Computed values

DFT-r2SCAN run on MgMnSe2 (space group P4/mmm) (remark: not the ground state) finished: computed band gap = 0.19 eV
PET-OMat-S (machine-learned potential) run on Nb3Au (space group Pm-3n) finished: bulk modulus = 169 GPa
DFT-PBEsol run on PtPdHgIn (space group Pmmm), at 12 GPa finished: density of states within about 0.2 eV of the Fermi level = 0.421 states/eV per atom, mean Fermi velocity = 6.726 10⁵ m/s
DFT-r2SCAN run on MnCo4Pd (space group P2/m) finished: magnetic moment = 1.91 μB/atom
optB88-vdW run on 3R graphite (C), -1.5% uniaxial strain along [11-20] finished: energy relative to the unstrained cell = 6.350 meV/atom, uniaxial stress, positive in tension = -15.75 GPa
SCC-DFTB+LJ (tight binding) run on C22H12S4 (space group P-1), at 3 GPa finished: computed smallest direct gap = 1.635 eV
rev-vdW-DF2 run on Ca2TeCl2 (space group P-3m1) finished: bulk modulus = 38 GPa
DFT-r2SCAN run on SbGa2Al4P7 (space group Imm2) finished: computed band gap = 0.00 eV